Calculated properties

When HfZr2TiS4O4 (space group C2) is calculated with r²SCAN (remark: doubtful), the m$_{e}$* is 0.65 mₑ.
We ran r²SCAN on BaNiO2 (space group P3_121) and found that its m$_{e}$* is 0.80 mₑ.
When a two-dimensional structure of rhombohedral SnMgSi$_{2}$O$_{6}$ (space group R3, no. 146) (thickness 1 layer) is calculated with HSE06+D3, the m$_{e}$* is 1.03 mₑ.
We ran WC on monoclinic Y$_{2}$Se$_{3}$ (space group C2/c, no. 15) and found that its m$_{e}$* is 0.37 mₑ.
When monoclinic Ta$_{2}$ScLuO$_{8}$ (space group P2, no. 3) is calculated with LMBJ, the m$_{e}$* is 2.14 mₑ.
When monoclinic Au$_{2}$AgK$_{3}$As$_{2}$ (space group C2/m, no. 12) is calculated with r²SCAN, the m$_{e}$* is 0.26 mₑ.
When rhombohedral Sc$_{2}$Te$_{3}$ (space group R$\bar{3}$, no. 148) is calculated with EV93, the m$_{e}$* is 0.97 mₑ.
We ran SCAN+rVV10 on tetragonal MoSc$_{2}$O$_{6}$ (space group P4$_{2}$/mnm, no. 136) and found that its m$_{e}$* is 3.15 mₑ.
We ran rev-vdW-DF2 on triclinic Se$_{5}$S$_{3}$ (space group P1, no. 1) (remark: doubtful: the gap is so narrow that the bands may be inverted) and found that its m$_{e}$* is 0.21 mₑ.
When trigonal HfP$_{2}$O$_{6}$F$_{2}$ (space group P$\bar{3}$m1, no. 164) is calculated with SCAN+rVV10, the m$_{e}$* is 0.92 mₑ.
When orthorhombic Zn$_{2}$CdMg$_{2}$Se$_{5}$ (space group Imm2, no. 44) is calculated with r²SCAN, the m$_{e}$* is 0.16 mₑ.
We ran rVV10 on a sheet of Sb2Se3 (space group P21/c) (2 layers) and found that its m$_{e}$* is 0.34 mₑ.
We ran sX-LDA on rhombohedral Al$_{4}$ZnAs$_{4}$Se (space group R3m, no. 160) and found that its m$_{e}$* is 0.34 mₑ.
When tetragonal CaFAt (space group P4/nmm, no. 129) is calculated with r2SCAN+D3(BJ), the m$_{e}$* is 0.26 mₑ.
We ran r²SCAN on monoclinic Bi$_{2}$Ca$_{4}$AsPO$_{12}$ (space group Cm, no. 8) and found that its m$_{e}$* is 0.89 mₑ.
When CuGeO3 (space group C2/m) is calculated with r2SCAN+D3(BJ) (remark: not the ground state), the m$_{e}$* is 1.74 mₑ.
We ran r²SCAN on monoclinic Mn$_{2}$MgCl$_{6}$ (space group C2/m, no. 12) (remark: not the ground state) and found that its m$_{e}$* is 1.59 mₑ.
We ran r2SCAN+D3(BJ) on Ba2GeO2S2 (space group P21/m) and found that its m$_{e}$* is 0.58 mₑ.
We ran r2SCAN+D3(BJ)-ATM on a two-dimensional structure of monoclinic ReMoS$_{4}$ (space group Pm, no. 6) (2-layer slab) and found that its m$_{e}$* is 1.14 mₑ.
We ran GGA-PBEsol on BaCaAl4O8 (space group Pm) (remark: doubtful) and found that its m$_{e}$* is 1.35 mₑ.
When BaSr3Bi2S (space group I4mm) is calculated with LDA, the m$_{e}$* is 0.22 mₑ.
We ran r²SCAN on KCa2BiO5 (space group Immm) and found that its m$_{e}$* is 0.59 mₑ.
When monoclinic GaAlLa$_{2}$O$_{6}$ (space group P2$_{1}$/c, no. 14) is calculated with HISS, the m$_{e}$* is 0.55 mₑ.
When orthorhombic Rb$_{2}$GeClIBr$_{2}$ (space group Immm, no. 71) is calculated with vdW-DF2, the m$_{e}$* is 0.18 mₑ.
When rhombohedral HfTeHI (space group R3m, no. 160) is calculated with rVV10, the m$_{e}$* is 0.50 mₑ.
We ran r²SCAN on HfTi3Ni4Ga2Bi2 (space group C2) (remark: doubtful) and found that its m$_{e}$* is 0.74 mₑ.
We ran MS2 on beta-Sn$_{3}$N$_{4}$ and found that its m$_{e}$* is 0.08 mₑ.
When C3Sn3Si2 (space group Cm) is calculated with GGA-PBEsol, the m$_{e}$* is 0.61 mₑ.
We ran r²SCAN on monoclinic K$_{2}$C$_{4}$N$_{4}$IBr (space group C2/m, no. 12) and found that its m$_{e}$* is 1.39 mₑ.
When monoclinic Au$_{2}$Rb$_{4}$O (space group C2/m, no. 12) is calculated with mBEEF, the m$_{e}$* is 0.72 mₑ.
We ran GGA-PBEsol on a two-dimensional structure of monoclinic Pd$_{2}$GeO$_{6}$ (space group C2/m, no. 12) (thickness 1 layer) and found that its m$_{e}$* is 1.67 mₑ.
When tetragonal Cu$_{4}$PbBaO$_{4}$ (space group I$\bar{4}$m2, no. 119) is calculated with r²SCAN, the m$_{e}$* is 0.81 mₑ.